Simulation summary

At the phonons alone in r2SCAN, at 300 K level, titanium(III) nitride shows a r2SCAN electron mean free path at room temperature of 3.8 nm.

According to phonons alone in r2SCAN, at 300 K, BaTlSn4 (P6/mmm) has a r2SCAN electron mean free path at room temperature of 4.7 nm.